Simulation summary

PBEsol gives a neutral aluminum vacancy in trigonal AlGa$_2$PSb$_2$ (P3m1) (24-atom cell) a density of states within about 0.4 eV of the Fermi energy of 0.316 states/eV per atom. PBE gives phosphorus replacing nitrogen (next to 1 Hf and 5 Zr) in tetragonal HfZr$_2$N$_3$ (hafnium zirconium nitride) (I4/mmm) (1 in 15) a density of states within about 0.4 eV of the Fermi energy of 0.333 states/eV per atom. PBEsol predicts that germanium replacing arsenic in cubic silver orthoarsenate (Ag$_3$AsO$_4$) (P$\bar{4}$3n) (1 in 4) (remark: doubtful) has a density of states within about 0.4 eV of the Fermi energy of 0.225 states/eV per atom. r2SCAN gives a neutral Ti vacancy in ZrTiN2 (R-3m) (32-atom cell) a density of states within about 0.4 eV of the Fermi energy of 0.309 states/eV per atom. PBE predicts that Hf5Zr2NbN8 (Pm) has a density of states within about 0.4 eV of the Fermi energy of 0.305 states/eV per atom. PBE gives bismuth replacing niobium in trigonal ordered Ta$_{0.5}$Nb$_{0.5}$C (P$\bar{3}$m1) (1 in 8) a density of states within about 0.4 eV of the Fermi energy of 0.346 states/eV per atom. AM05 gives orthorhombic NbVB$_4$ (niobium vanadium boride) (Immm) a density of states within about 0.4 eV of the Fermi energy of 0.378 states/eV per atom. PBE predicts that rhombohedral TaNb$_3$C$_3$ (tantalum niobium carbide) (R3m) has a density of states within about 0.4 eV of the Fermi energy of 0.382 states/eV per atom.